## Ga<sub>2</sub>SeS [P3m1], uniaxial [1-100] strain of +1.5%, laterally clamped
r2SCAN+D3(BJ) results
lowest zone-centre optic mode frequency (negative when imaginary): 19.15 cm-1

## ZnAuHf<sub>4</sub> [Cmmm]
hybrid DFT (HSE06) results
lowest zone-centre optic mode frequency (negative when imaginary): 62.91 cm-1

## Au<sub>2</sub>Nb<sub>3</sub> [I4/mmm], uniaxial strain ε = +3% along [100]
DFT (r2SCAN) results
lowest zone-centre optic mode frequency (negative when imaginary): 84.70 cm-1

## ZnCd<sub>3</sub>S<sub>3</sub>Te [P3m1]
DFT (r2SCAN) results
lowest zone-centre optic mode frequency (negative when imaginary): 23.50 cm-1